DFT results

r2SCAN + SOC gives positive charge carriers (holes) in HgAg₂GeTe₂Se₂ (Fmm2, orthorhombic) (remark: The undoped crystal's own electrons and holes change the coefficient by 10 μV/K or more up to 10¹⁹ per cm³ at 300 K, up to 10²⁰ at 600 K and up to 10²⁰ at 900 K, and the second set's often at heavier doping and lower temperature too. Those values, of which some even have their sign reversed, hang on the overlap, and on giving electrons and holes the same relaxation time. r2SCAN can close a real gap. HSE06 gives these bands a gap of 0.20 eV) a S at carrier concentration 1e+18 cm⁻³ and T = 900 K of -47 uV/K, a S at carrier concentration 1e+19 cm⁻³ and T = 900 K of -31 uV/K, a S at carrier concentration 1e+20 cm⁻³ and T = 900 K of 117 uV/K and a S at carrier concentration 1e+21 cm⁻³ and T = 900 K of 124 uV/K.
r2SCAN + SOC predicts that electrons in the conduction band of ZnSiO₃ (Ibam, orthorhombic) has a S at carrier concentration 1e+18 cm⁻³ and T = 900 K of -533 uV/K, a S at carrier concentration 1e+19 cm⁻³ and T = 900 K of -337 uV/K and a S at carrier concentration 1e+20 cm⁻³ and T = 900 K of -155 uV/K.